* MoO<sub>2</sub>Cl<sub>2</sub>/m-HfO<sub>2</sub>(-111), hydroxylated (terminal OH: 2.3 nm⁻², bridging OH: 2.3 nm⁻², H<sub>2</sub>O: 2.3 nm⁻²), coverage 0.76 per nm², intact: r²SCAN+rVV10 (remark: a bond of the surface opens) net Bader charge on the adsorbate -0.29 e, vacuum level shift on adsorption 0.58 eV
* otherwise hydrogen-terminated 4H-SiC(000-1) surface with steps one bilayer high, reaction F* + H* → HF(g) (recombinative desorption) at an atom of a step's edge and the lower terrace's nearest (Si-F and C-H), 2.62 nm² cell: r²SCAN+rVV10 (remark: not checked against measurements; a state with two lone dangling bonds may have a lower, spin-polarized form) reaction energy (to the separated products) 5.08 eV, reaction energy (to the adsorbed products, before desorption) 4.75 eV, desorption energy of the gaseous product 0.33 eV
* TiAl<sub>3</sub> [#139], Mn impurity, rich limits set by the pure elements or spontaneous vacancies, ignoring other compounds: PBEsol on r²SCAN geometries (remark: the same calculation in r2SCAN missed its lab check; this route is in doubt) equilibrium activation energy of diffusion by Al vacancies, from its most stable site (Ti-rich) 2.75 eV, equilibrium activation energy of diffusion by Al vacancies, from its most stable site (Al-rich) 4.88 eV
* reactant complex of the gas-phase insertion Al(CH3CH(CH3)O)(CH3)2 + SiCl2 → Al(CH3CH(CH3)O)(SiCl2CH3)(CH3), singlet: ωB97X-D3(BJ) Al-C distance (bond that the reaction breaks) 2.32 Å, Al-C Mayer bond order (bond that the reaction breaks) 0.34, Al-Si distance (bond that the reaction forms) 3.00 Å, Al-Si Mayer bond order (bond that the reaction forms) 0.09, Si-C distance (bond that the reaction forms) 1.99 Å, Si-C Mayer bond order (bond that the reaction forms) 0.90
* polar orthorhombic (Pca21) Hf<sub>0.5</sub>Zr<sub>0.5</sub>O<sub>2</sub> with Ni on 6.25% of the cation sites and compensating vacancies on 3.12% of the O sites, stress-free, one quasi-random Hf15Zr15Ni2O62 cell: r²SCAN+rVV10 (remark: not checked against measurements) lattice constant a 5.226 Å, lattice constant b 5.039 Å, lattice constant c 5.076 Å
* amorphous In-Zn oxide (In:Zn = 1:5), O atom (bonded to 4 Zn; 3.39 Å from the defect) at an O vacancy (charge +2; the missing O was bonded to 4 Zn; nearest metals Zn at 1.7 Å, Zn at 2.1 Å, Zn at 2.9 Å, Zn at 2.9 Å and Zn at 3.0 Å): r2SCAN (remark: such values missed their lab check; a learned potential made the glass) quadrupole coupling C_Q of ¹⁷O -1.83 MHz, field-gradient asymmetry η 0.16
* diamond cubic Si, substitutional Pt (Pt<sub>Si</sub>), net spin 0 μB at charge +2 and 1 μB at charge +1: r2SCAN (remark: one charge would lose its carrier to a band) mass-weighted displacement ΔQ between the charge states (+2/+1) 1.89 amu^½ Å, largest displacement of an atom between the charge states (+2/+1) 0.10 Å
* CH<sub>3</sub>NH<sub>2</sub>(ads) → CH<sub>3</sub>NH(ads) + H(ads) on hexagonal MoSi<sub>2</sub>(10-11) (Si termination): harmonic transition-state theory on rev-vdW-DF2 (remark: this method missed its lab check on barriers) log10 of the forward rate constant in s⁻¹ (200 °C) 5.1, log10 of the forward rate constant in s⁻¹ (300 °C) 6.5, log10 of the forward rate constant in s⁻¹ (400 °C) 7.5, log10 of the backward rate constant in s⁻¹ (300 °C, per site at unit coverages) 1.1, log10 of the reaction probability per collision from the gas (300 °C) -0.3
* cubic diamond (C), substitutional B (B<sub>C</sub>), charge -1, no free-carrier scattering, 1e20 defects/cm³: PBEsol (partly with r²SCAN force constants) + T-matrix and Boltzmann transport (remark: the same calculation in r2SCAN missed its lab check on dopants that give free carriers) lattice thermal conductivity at 300 K (free paths limited by boundaries to 20 nm) 78.3 W/(m K), lattice thermal conductivity at 300 K (free paths limited by boundaries to 100 nm) 303 W/(m K), lattice thermal conductivity at 300 K (free paths limited by boundaries to 1000 nm) 1070 W/(m K)
* bare (0001)-oriented ruthenium surface, ordered monolayer of the phosphonic acid C12H11O3P (R-PO(OH)2 → RPO3H* + ½ H2, R = biphenyl-4-yl), 3.17 molecules per nm², 1 per cell: r²SCAN+rVV10 on rev-vdW-DF2 geometries (remark: this kind of calculation missed its lab check; such changes were mostly too negative) change in work function on coating -1.53 eV
* rearranged CuHCl⁺ → CuCl⁺ + H (gas phase): ωB97M-V//ωB97X-D3(BJ) (remark: not checked against measurements) dissociation energy at 0 K 4.23 eV
* hydroxylated hexagonal La<sub>2</sub>O<sub>3</sub>(0001) (10.0 OH/nm²), surface O atom (bonded to 4 La; 2.4 Å below the surface's top heavy atom; one of 5 alike): PBEsol ΔSCF on r²SCAN+rVV10 geometries (remark: its lab check passed, but had no case like this; one of several forms of this termination; the surface is metastable, as it has a lower form; the substrate's O line converged slowly; a little less sure, as it converged slowly) core-level O 1s binding-energy shift (relative to the substrate's own line) 0.08 eV
* amorphous SiBCN with 8 at.% H (Si<sub>28</sub>B<sub>24</sub>N<sub>54</sub>C<sub>8</sub>H<sub>10</sub> model), reaction B-N + H2O → B-OH + H-N of one molecule with one B-N bond, at one 1.46 Å bond picked for a low transition state, with the attacked B bonded to 2 N and 1 C, and the leaving N to 1 B and 2 Si at angles of 109° and 114° to the bond: PBE0-D3(BJ) on r²SCAN+rVV10 geometries (remark: the glass is a bond-switching model; this glass's gap and easiest reactions may be those of defects; the attacked bond doesn't fully break) calculated gap of the cell at Γ (at the transition state) 4.29 eV, calculated gap of the cell at Γ (in the product) 4.16 eV
* reaction of MoF<sub>5</sub> with SiH<sub>4</sub> to form Mo(SiH<sub>3</sub>)F<sub>4</sub> and HF in the gas phase: transition-state theory with Eckart tunneling on ωB97M-V//ωB97X-D3(BJ) (remark: not checked against measurements) log10 of the reaction probability per collision (100 °C, high-pressure limit) -23.9, log10 of the reaction probability per collision (200 °C, high-pressure limit) -19.8, log10 of the reaction probability per collision (300 °C, high-pressure limit) -17.0, log10 of the reaction probability per collision (400 °C, high-pressure limit) -15.0
* amorphous ternary oxide containing indium and gallium in a mole ratio of 3 to 1, O atom (bonded to 4 In at 2.10 to 2.30 Å), defect-free, quenched sample 3: LAK on r²SCAN geometries (remark: such values missed their lab check; a learned potential made the glass) quadrupole coupling C_Q of ¹⁷O 2.53 MHz
* bare, unpassivated NiSi(010) (space group No. 62, Pnma setting, b shortest), O atom (bonded to C, and to Si of the surface; O-C 1.26 Å, O-surface Si 1.81 Å) of intact adsorbed Mo(CO)6, coverage 0.89 per nm²: r²SCAN on r²SCAN+rVV10 geometries (remark: the thin slab distorts; the surface is metastable, as it has a lower form; at best metastable, as a reacted form is lower; a bond of the surface opens) Bader charge of O (ground state) -1.38 e, Bader charge of O (with the core hole, counting its charge) -0.86 e, adsorbate's gain of Bader electrons with the core hole (which overstates the charge transfer) 0.74
* H-adsorbed NiAl(111) (CsCl prototype, Al-terminated, one adsorbate atom per supercell), 128 Å² surface cell: r2SCAN (remark: not checked against measurements) fraction of reflected electrons that keep their in-plane wavevector 0.92, fraction of electrons reflected into another band 0.09
* *MoO<sub>2</sub>Cl<sub>2</sub> + *Zn → *MoO<sub>2</sub>Cl + *ZnCl on Mo(110): optB88-vdW//rev-vdW-DF2 (remark: the same calculation in rev-vdW-DF2 missed its lab check; only an estimate, as no saddle converged) activation barrier from the separately adsorbed reactants 0.63 eV
* gas-phase dissociative ionization e⁻ + SiF3(Me-amd) → SiF3 + Me-amd⁺ (rearranged) + 2 e⁻, Me-amd: N,N'-dimethylacetamidinato: r²SCAN-D4//ωB97X-D3(BJ) (remark: not checked against measurements) thermochemical threshold energy at 0 K 12.67 eV
* product complex of the gas-phase protolysis Rh(C2H4)2Cp + HI → Rh(C2H4)2I + CpH, singlet: ωB97M-V//ωB97X-D3(BJ) (remark: not checked against measurements) enthalpy at 298 K relative to the separated reactants -30.0 kJ/mol
* gas-phase reaction Sn(CF3)Cl3 → SnCl3 + CF3: PBE0-D3(BJ) Sn-C distance to the leaving ligand in the reactant 2.210 Å, total Wiberg-Mayer bond order to the leaving ligand 0.72, relaxed force constant of the bond that breaks 185 N/m, Bader charge on the leaving ligand in the reactant -0.35 e, electronic dissociation energy to unrelaxed fragments 237 kJ/mol
* zinc-blende BP, Ru interstitial defect (Ru<sub>i</sub>): r²SCAN with HSE06 band edges (remark: a lower state may be missing; less sure for a partly filled d or f shell; a charge may not be stable; an unsure finite-size correction) transition level above valence band (+2/+1) 0.12 eV, transition level below conduction band (+2/+1) 1.84 eV
* sapphire (Al<sub>2</sub>O<sub>3</sub>), F at the O position (F<sub>O</sub>), charge +1, atom: Al with 5 O at 1.83 to 1.95 Å and 1 F at 1.94 Å, 1.9 Å from the defect: r2SCAN Bader charge of Al (ground state) 2.51 e, change in the Bader charge of Al (from the perfect crystal) 0.00 e
* non-crystalline SiO<sub>2</sub> with 4.1 surface OH groups per square nanometer, MoCl5 adsorbed on a full inhibitor layer of benzotriazole (bound by benzotriazole + OH* → C6H4N3* + H2O; 2.1 per nm²), less one molecule per cell,, 1.45 nm² cell: r²SCAN+rVV10 (remark: not checked against measurements; one patch of a glass that a learned potential made; the reference layer relaxed to a lower form; the slab has a lower form) molecular adsorption energy (negative if bound) -0.99 eV